Computed values

C2 N4 Si1 in Pn-3m, substitutional Li on the C site (Li_{C}), site fraction 1/16 by r2SCAN -> substitution energy 4.64 eV